Computed values

We ran HSE06 (partly with r²SCAN force constants) + T-matrix and Boltzmann transport on Au on In's site in ZnInGaO4 [R3m] (ordered model, charge +2, no free-carrier scattering, 1e20 defects/cm³, averaged over directions) (remark: the same calculation in r2SCAN missed its lab check on dopants that give free carriers; the defect's scattering is probably a little low; the change in the bonds probably reaches beyond the atoms calculated; the real, disordered material conducts heat much less well) and found that its lattice thermal conductivity at 300 K with defect scattering from force-constant changes only is 21.5 W/m·K.